Computed values

1. clean (110) surface of tungsten, reaction C3H7Si* → C3H7* + Si* at a full inhibitor layer of trichloro(propyl)silane (bound by Si(nPr)Cl3 → SiC3H7* + 3 Cl*; 1.3 per nm²), 1.48 nm² supercell: transition-state theory on rev-vdW-DF2//r²SCAN+rVV10 (remark: r2SCAN+rVV10 missed its lab check on layers' densities and losses; the products may lie far above their lowest places; with estimated vibrations) log10 of the reverse rate constant in s⁻¹ (250 °C) 10.5